Simulation summary

| Crystal | Symmetry | System | Method | Remark | Result |
|---|---|---|---|---|---|
| GaN (gallium mononitride) | - | Fe-Mg pair (Fe(Ga)–Mg(Ga)), charge -1, spin 5/2, about Cs symmetry, nucleus: N with 2 Ga at 1.91 Å, 1 Fe at 1.92 Å and 1 Mg at 2.04 Å, 1.92 Å from the atom with the most spin | r2SCAN on HSE06 geometries | in a test radical the isotropic part was over 25% off the all-electron value | isotropic hyperfine parameter A_iso of ¹⁴N 6.63 MHz; axial part b of the ¹⁴N hyperfine interaction (A∥ = a_iso + 2b) 0.85 MHz |
| AlN (aluminium nitride) | - | Ti-Zn pair (Ti(Al)–Zn(Al)), charge -1, spin 1/2, about Cs symmetry, nucleus: N with 2 Al at 1.84 Å, 1 Ti at 1.90 Å and 1 Zn at 2.05 Å, 1.9 Å from the atom with the most spin | PBEsol on HSE06 geometries | - | isotropic hyperfine parameter A_iso of ¹⁴N -3.08 MHz; axial part b of the ¹⁴N hyperfine interaction (A∥ = a_iso + 2b) -0.39 MHz; e²Qq/h (¹⁴N) -1.19 MHz; Voronoi spin population of the atom -0.008 electrons |
| BN | F-43m | Si on B's site next to a vacancy of N, charge 0, spin 1, about C3v symmetry, nucleus: N with 4 B at 1.54 to 1.57 Å, 2.8 Å from the atom with the most spin, mean of 6 alike | r2SCAN on HSE06 geometries | in a test radical the isotropic part was over 25% off the all-electron value | isotropic hyperfine parameter A_iso of ¹⁴N 6.64 MHz; axial part b of the ¹⁴N hyperfine interaction (A∥ = a_iso + 2b) 1.25 MHz |